{"compound": "amorphous InGaZnO4 of low density (4.75 g/cm³)", "system": "O atom (of a hydroxyl; neighbours Ga at 1.92 Å (which has 4 O), In at 2.15 Å (5 O); H at 0.973 Å; 0.97 Å from the defect) at interstitial H (charge +1; as a hydroxyl; nearest metals Ga at 2.6 Å, In at 2.8 Å, Ga at 2.9 Å, Zn at 3.0 Å and Zn at 3.4 Å), 1 eV broadening, energy scale calibrated to ZnO's measured peak", "method": "r2SCAN with half a core hole", "remark": "not checked against measurements; a learned potential made the glass", "σ_peak (O K-edge absorption, 1st of 2 peaks) [Mb]": 1.55, "σ_abs at O K-edge peak 2 of 2 [Mb]": 0.52}